r2SCAN+rVV10 predicts that a bilayer of ZrSSe (S-Zr-Se from the bottom) on PtSe2 in AbC CbA stacking (sites lettered from the bottom, anions in capitals, strained to a common lattice) (remark: not checked against measurements) has a total energy minus that of the AbC AcB-stacked structure of 61.92 meV per unit cell, a d_int (distance between the layers' facing atomic planes) of 3.651 Å and a change in electrostatic potential from the bottom vacuum to the top vacuum of -215.1 mV.
r2SCAN+rVV10 gives a bilayer of PtSSe (S-Pt-Se from the bottom) with its upper layer shifted 1/6 of the cell's long diagonal from AbC CbA stacking (sites lettered from the bottom, anions in capitals, AbC AcB is at 1/3) (remark: not checked against measurements) a total energy minus that of the AbC AcB-stacked structure of 66.63 meV per unit cell, a d_int (distance between the layers' facing atomic planes) of 3.453 Å and a change in electrostatic potential from the bottom vacuum to the top vacuum of 1339.4 mV.
HSE06-D3(BJ) on r2SCAN+rVV10 geometries predicts that the CdCl2 (top)/HfSe2 (bottom) bilayer with antiparallel alignment and AbC BaC stacking (stacking written from the bottom layer up, anion sites capitalized, lattice mismatch fully accommodated by strain) (remark: not checked against measurements; sensitive to the layer spacing, which this method didn't relax) has a total energy minus that of the AbC AcB-stacked structure of 9.38 meV per unit cell.
r2SCAN+rVV10 gives a bilayer of PtSSe (Se-Pt-S from the bottom) on PtS2 with its upper layer shifted 5/12 of the cell's long diagonal from AbC CbA stacking (sites lettered from the bottom, anions in capitals, strained to a common lattice, AbC AcB is at 1/3) (remark: not checked against measurements) a total energy minus that of the AbC AcB-stacked structure of 14.42 meV per unit cell, a d_int (distance between the layers' facing atomic planes) of 3.058 Å and a change in electrostatic potential from the bottom vacuum to the top vacuum of -521.8 mV.
rev-vdW-DF2 predicts that a bilayer of BiTeCl (Cl-Bi-Te from the bottom) on BiTeCl (Te-Bi-Cl from the bottom) in AbC CbA stacking (atomic planes listed from the bottom, A/B/C for anions and a/b/c for cations) (remark: not checked against measurements; sensitive to the choice of valence shells) has a total energy minus that of the AbC AcB-stacked structure of 90.55 meV per unit cell and a d_int (distance between the layers' facing atomic planes) of 3.575 Å.
rev-vdW-DF2 predicts that a bilayer of HfSSe (S-Hf-Se from the bottom) on SnS2 in AbC BaC stacking (sites lettered from the bottom, anions in capitals, strained to a common lattice) (remark: not checked against measurements; sensitive to the choice of valence shells) has a total energy minus that of the AbC AcB-stacked structure of -12.95 meV per unit cell and a d_int (distance between the layers' facing atomic planes) of 2.957 Å.
r2SCAN+rVV10 predicts that a ZrSSe monolayer (Se-Zr-S from the bottom) on ZrSe2, the upper layer displaced by 1/6 of the long diagonal of the cell relative to AbC CbA stacking (sites lettered from the bottom, anions upper-case, strained to a shared lattice, AbC AcB at 1/3) (remark: not checked against measurements) has a total energy minus that of the AbC AcB-stacked structure of 42.47 meV per unit cell, a d_int (distance between the layers' facing atomic planes) of 3.458 Å and a change in electrostatic potential from the bottom vacuum to the top vacuum of 103.7 mV.
r2SCAN+rVV10 gives a SnSSe monolayer (S-Sn-Se from the bottom) on HfSe2, the upper layer displaced by 5/12 of the long diagonal of the cell relative to AbC CbA stacking (sites lettered from the bottom, anions upper-case, strained to a shared lattice, AbC AcB at 1/3) (remark: not checked against measurements) a total energy minus that of the AbC AcB-stacked structure of 10.21 meV per unit cell, a d_int (distance between the layers' facing atomic planes) of 3.150 Å and a change in electrostatic potential from the bottom vacuum to the top vacuum of 298.8 mV.
optB86b-vdW predicts that PtSSe over PtSe2 (S, Pt and Se planes from the bottom up) at the AbC AcB/AbC BaC midpoint stacking (stacking written from the bottom layer up, anion sites capitalized, lattice mismatch fully accommodated by strain) (remark: not checked against measurements; sensitive to the choice of valence shells) has a total energy minus that of the AbC AcB-stacked structure of 23.08 meV per unit cell and a d_int (distance between the layers' facing atomic planes) of 2.896 Å.
HSE06-D3(BJ) on r2SCAN+rVV10 geometries gives a bilayer of PtSSe (Se-Pt-S from the bottom) on SnS2 in AbC BaC stacking (sites lettered from the bottom, anions in capitals, strained to a common lattice) (remark: not checked against measurements; sensitive to the layer spacing, which this method didn't relax) a total energy minus that of the AbC AcB-stacked structure of 12.31 meV per unit cell.
rev-vdW-DF2 gives a SnSe2-supported SnSSe layer (S-Sn-Se upward) in AbC BaC registry (stacking written from the bottom layer up, anion sites capitalized, lattice mismatch fully accommodated by strain) (remark: not checked against measurements; sensitive to the choice of valence shells) a total energy minus that of the AbC AcB-stacked structure of -6.32 meV per unit cell and a d_int (distance between the layers' facing atomic planes) of 2.845 Å.
r2SCAN+rVV10 gives PtSSe over ZrS2 (Se, Pt and S planes from the bottom up) at the AbC AcB/AbC BaC midpoint stacking (stacking written from the bottom layer up, anion sites capitalized, lattice mismatch fully accommodated by strain) (remark: not checked against measurements) a total energy minus that of the AbC AcB-stacked structure of 21.80 meV per unit cell, a d_int (distance between the layers' facing atomic planes) of 3.206 Å and a change in electrostatic potential from the bottom vacuum to the top vacuum of -696.5 mV.
r2SCAN+rVV10 predicts that an antiparallel bilayer of CdI2-type PbCl2 midway between AbC AcB and AbC BaC stacking (sites lettered from the bottom, anions in capitals) (remark: not checked against measurements) has a total energy minus that of the AbC AcB-stacked structure of 28.38 meV per unit cell and a d_int (distance between the layers' facing atomic planes) of 2.915 Å.